Computed values

| Crystal | Case | Functional | Remark | Result |
|---|---|---|---|---|
| As_Si substitutional defect at the interface between Al(001) and Si(001) | 0.42×10¹⁴ per cm² | r²SCAN | an idealized interface; this method failed its lab check | Δφ_Bn, doped minus clean interface -0.02 eV |
| GaAs0.8125P0.1875/In0.375Al0.625As0.25P0.75 on AlP0.6875Sb0.3125(001) | - | HSE06 + SOC | - | CBO (In0.375Al0.625As0.25P0.75 relative to GaAs0.8125P0.1875) 0.070 eV; VBO (GaAs0.8125P0.1875 relative to In0.375Al0.625As0.25P0.75) 0.616 eV; theoretical E_g(GaAs0.8125P0.1875) 1.374 eV; theoretical E_g(In0.375Al0.625As0.25P0.75) 2.060 eV |
| tetragonal CoPt(001) on a tetragonal BaSe3(001) substrate | - | r²SCAN+rVV10 with HSE06 band edges | this method failed a lab check: a barrier's change between two metals on one substrate | Φ_Bn 0.40 eV; Φ_Bp 1.45 eV |
| GaN covered by Zr0.8Ba0.2O1.8 | - | r²SCAN with hybrid band edges | a learned potential made the glass | valence band offset (VBO, hole barrier) 0.858 eV |
| I4/mmm Bi2O2Se(101) on P42/mnm TiO2(110) | - | r²SCAN+rVV10 with HSE06 band edges | - | VBO (Bi2O2Se relative to TiO2) 2.54 eV |
| CuPd(110) on N-ended MoN(11−20) (δ-MoN structure) | - | r²SCAN+rVV10 | - | separation work 2.06 J/m2; adhesion energy W_ad (capped at twice the metal's surface energy) 2.06 J/m2; θ_c 87 deg; interfacial spacing d 1.00 Å |
| zinc-blende ZnTe(110) covered by hexagonal Hf(10-11) | - | r²SCAN+rVV10 | - | shortest interfacial contact distance 2.71 Å; interface dipole Δ 0.05 eV |
| Cr(110)/La-terminated La2SiO5(010) | - | r²SCAN+rVV10 | this method failed a lab check: a work of adhesion's change between two substrates | separation work 1.37 J/m2; adhesion energy W_ad (capped at twice the metal's surface energy) 1.37 J/m2; θ_c 124 deg |